FeB2O4 (C2/c) by SCAN (remark: not the ground state; doubtful: it includes the strain energy of another functional's geometry) => E_form -2.26 eV per atom
Cs4LiI5 (R-3m) by MACE-MPA-0 (machine-learned potential) => E_form -1.56 eV per atom